Calculations on Cr_{Ni} (site 1 of 3) in Mg3 Ni5 O8 [#166] (site fraction 1/10) with PBEsol (remark: not the ground state) yield a maximum atom-resolved spin moment of 2.609 Bohr magnetons.

With r2SCAN, we obtain for neutral Al_{In} (13-fold site) in Al1 In2 [#70] (36-atom simulation cell) a mean outward relaxation of the nearest neighbours around the defect of -0.065 Å and a maximum host-atom displacement of 0.246 Å.